InPd₂ in C2/m, No. 12 was studied in DFT-r2SCAN, where its ρλ along the worst axis equals 23.7 ×10⁻¹⁶ Ω m².
PtNi₂Nb₂ in P4/mbm, No. 127 was studied in DFT-r2SCAN, where its ρλ along the worst axis equals 19.8 ×10⁻¹⁶ Ω m².
Within DFT-r2SCAN, Mg4Pd2Pt in R-3m is found to have a ρλ along the worst axis of 12.0 ×10⁻¹⁶ Ω m².
ScGaSn2 in P4/mmm was studied in DFT-r2SCAN, where its ρλ along the worst axis equals 15.6 ×10⁻¹⁶ Ω m².
Within DFT-r2SCAN, Y2CoSe in Cmcm is found to have a ρλ along the worst axis of 122 ×10⁻¹⁶ Ω m².
TaNb2 in Cmmm was studied in DFT-r2SCAN, where its ρλ along the worst axis equals 5.60 ×10⁻¹⁶ Ω m².
Ga₃AgSr₄ in Pmm2, No. 25 was studied in DFT-r2SCAN, where its ρλ along the worst axis equals 81.4 ×10⁻¹⁶ Ω m².
Ru₃NiP₄ in Pm, No. 6 was studied in DFT-r2SCAN, where its ρλ along the worst axis equals 41.7 ×10⁻¹⁶ Ω m².
Au₂RhMg₆ in P3̄m1, No. 164 was studied in DFT-r2SCAN, where its ρλ along the worst axis equals 13.1 ×10⁻¹⁶ Ω m².
TiPd2CuAu in P21/m was studied in DFT-r2SCAN, where its ρλ along the worst axis equals 20.0 ×10⁻¹⁶ Ω m².
AlCo₆Ge in P4/mmm, No. 123 was studied in DFT-r2SCAN, where its ρλ along the worst axis equals 11.9 ×10⁻¹⁶ Ω m² and its current spin polarisation P equals 91 %.
SnNiTm in Pnma, No. 62 was studied in DFT-r2SCAN, where its ρλ along the worst axis equals 24.7 ×10⁻¹⁶ Ω m².
Within DFT-r2SCAN, Ba2Sr2Ga3 in C2/m is found to have a ρλ along the worst axis of 82.9 ×10⁻¹⁶ Ω m².
Within DFT-r2SCAN, Ta3NbC4 in Cmmm is found to have a ρλ along the worst axis of 8.70 ×10⁻¹⁶ Ω m².
AlZnPd in I4mm, No. 107 was studied in DFT-r2SCAN, where its ρλ along the worst axis equals 14.2 ×10⁻¹⁶ Ω m².
Within DFT-r2SCAN, Al₄RuLaSi₂ in P4/mmm, No. 123 is found to have a ρλ along the worst axis of 31.1 ×10⁻¹⁶ Ω m².